## adsorbed N2H4 on CH3-terminated amorphous SiO2, with 4.1 CH3 per nm² bonded to surface Si, not dissociated, surface concentration 0.69E14 cm-2
HSE06-D3//r2SCAN+rVV10 results
remark: not checked against measurements; one small patch, and a learned potential made the glass
adsorption energy E_ads (negative = exothermic): -0.56 eV

## an isolated pair of neutral B and Cd atoms, lowest electronic state found, classical scattering by the repulsive part of the potential, by centre-of-mass energy
scalar-relativistic MP2 results
remark: not checked against measurements
σMT(E = 100 eV): 2.47 Å²
σMT(E = 300 eV): 1.42 Å²
σMT(E = 1000 eV): 0.658 Å²
σMT(E = 3000 eV): 0.281 Å²

## amorphous-phase InGaZnO4, In atom (neighbours O at 2.13, 2.16, 2.17, 2.23, 2.26 and 2.36 Å; nearest metal Zn at 3.14 Å; 3.94 Å from the defect) at an O vacancy (charge +1; the missing O was bonded to 2 Ga and 1 Zn; nearest metals Ga at 1.7 Å, Ga at 1.8 Å, Zn at 2.0 Å, In at 3.7 Å and Zn at 3.8 Å)
HSE06 on r2SCAN geometries results
remark: a learned potential made the glass; this form is never the stable one in HSE06
s-projected atomic spin population (PAW sphere): 0.010 electrons
p-projected spin density integrated over the atomic PAW sphere: 0.007 electrons
d component of the site-projected spin magnetisation (PAW sphere): 0.003 electrons

## Cl-atom loss on electron ionization of gaseous HfF3Cl (products: HfF3⁺ + Cl + 2 e⁻)
ωB97M-V//ωB97X-D3(BJ) results
remark: not checked against measurements
0 K thermochemical limit for the reaction: 13.33 eV